An O atom (neighbours Ga at 1.88 Å (which has 4 O), Ga at 1.93 Å (4 O), In at 2.13 Å (6 O); 1.45 Å from the defect) at an O vacancy (charge +2; the missing O was bonded to 1 In and 2 Ga; nearest metals Ga at 1.7 Å, In at 2.3 Å, Ga at 2.9 Å, Ga at 3.0 Å and In at 3.5 Å) in amorphous In-Ga-Zn oxide (In:Ga:Zn = 3:2:1) (1 eV broadening, energy scale calibrated to ZnO's measured peak) was studied in LAK with a full core hole on r2SCAN geometries (remark: not checked against measurements; a learned potential made the glass), where its O K-edge XANES peak height (absolute cross section, peak 1 of 3) equals 1.26 Mb, its O K-edge absorption cross section at the 2nd of 3 peaks equals 0.84 Mb and its O K-edge XAS peak height (absolute cross section, 3rd of 3 peaks) equals 0.32 Mb.